At the PBEsol level, a RhCo$_4$Pt$_3$(010) slab (C2/m) (4.0 Å thick layer) shows a magnetic moment of 1.20 μ_B/atom.

At the PBEsol level, Pt at the Co position in ScNbCo$_4$ (F$\bar{4}$3m) (site fraction 1/16) shows an electronic density of states near the Fermi level (within about 0.4 eV) of 1.274 states/eV per atom.